Computed values

aqueous [Cu(C3H4N2)(OH)], linear, singlet, ligand bound by 1 ring N, protonated at ring N; ligand, in any protonation state: imidazole; ωB97M-V/SMD//B3LYP-D4 with 12 explicit outer waters; total intrinsic atomic orbital charge on the outer waters: -0.12 e
[Fe(C3H4N2)(OH)(H2O)4]+ in water, octahedral, quintet, ligand bound by 1 ring N, protonated at ring N; ligand, in any protonation state: imidazole; ωB97M-V/SMD//B3LYP-D4 with 12 explicit outer waters; total intrinsic atomic orbital charge on the outer waters: 0.12 e